DFT results

According to GGA-PBEsol, Al$_{4}$CO$_{4}$ (Cmc2$_{1}$, orthorhombic) has a lowest optical phonon at the zone centre (negative if imaginary) of 150.5 cm⁻¹, a mean electronic relative permittivity of 3.359 and a long-wavelength refractive index (mean over directions) of 1.833. In experiments on Al4CO4 (orthorhombic), the refractive index is 1.985 (at 589 nm, least principal value).
According to BLYP, Ag$_{2}$BaSn$_{3}$ (P6/mmm, hexagonal) has a lowest optical phonon at the zone centre (negative if imaginary) of 18.88 cm⁻¹.
At the LDA level, HgSe$_{2}$Sn (P6$_{3}$mc, hexagonal) shows a lowest optical phonon at the zone centre (negative if imaginary) of 14.67 cm⁻¹.
According to r²SCAN, Al$_{2}$S$_{4}$Sr (I422, tetragonal) has a lowest optical phonon at the zone centre (negative if imaginary) of 63.08 cm⁻¹, a mean lattice thermal conductivity at 300 K of 4.263 W/(m K), a lattice thermal conductivity across the c axis at 300 K of 1.964 W/(m K), a lattice thermal conductivity along the c axis at 300 K of 8.860 W/(m K) and a mean lattice thermal conductivity at 300 K with a single isotope of each element of 4.296 W/(m K).
According to PET-OMAD-S (machine-learned potential), AsGa$_{2}$In$_{2}$N$_{3}$ (Pmm2, orthorhombic) (biaxially strained by +3.6% in the (010) plane, cell otherwise fixed) has a lowest optical phonon at the zone centre (negative if imaginary) of 65.28 cm⁻¹.
According to SevenNet-0 (machine-learned potential), HfZr2MoN4 (Pmmm) has a lowest optical phonon at the zone centre (negative if imaginary) of -141.4 cm⁻¹.
At the GGA-PBEsol level, AgAl3As2Te2 (P-4m2) (+1.6% biaxial strain in the (100) plane, other dimensions held) shows a lowest optical phonon at the zone centre (negative if imaginary) of 34.52 cm⁻¹.
According to PET-OMAD-S (machine-learned potential), C$_{6}$GeSi$_{3}$ (Cm, monoclinic) (external pressure of 10 GPa) has a lowest optical phonon at the zone centre (negative if imaginary) of 145.8 cm⁻¹.
At the GGA-PBEsol level, AlGa$_{2}$Ta (I4/mmm, tetragonal) shows a lowest optical phonon at the zone centre (negative if imaginary) of 118.4 cm⁻¹, a resistivity from phonons at 300 K (in the basal plane) of 42.28 μΩ cm, a resistivity from phonons at 300 K (along c) of 19.23 μΩ cm, an electron-phonon coupling constant λ of 0.140 and an electrons' mean free path at 300 K of 13.77 nm.
According to r²SCAN, Al2CO (I-42d) (-2% uniaxial strain along [100]) has a lowest optical phonon at the zone centre (negative if imaginary) of 274.7 cm⁻¹, a mean lattice thermal conductivity at 300 K of 43.94 W/(m K), a lattice thermal conductivity across the c axis at 300 K of 41.88 W/(m K), a lattice thermal conductivity along the c axis at 300 K of 48.07 W/(m K) and a mean lattice thermal conductivity at 300 K with a single isotope of each element of 44.01 W/(m K).
At the rigid-ion Morse (force field) level, Li$_{2}$O$_{3}$Sn (Cmmm, orthorhombic) shows a lowest optical phonon at the zone centre (negative if imaginary) of 178.0 cm⁻¹.
At the HSE06 level, cubic antiperovskite InMn$_{3}$N shows a lowest optical phonon at the zone centre (negative if imaginary) of 135.3 cm⁻¹.